DFT results

Ta6Co6Al in R-3m
functional: r2SCAN meta-GGA
shear modulus μ: 111 GPa
Young's modulus of elasticity: 280 GPa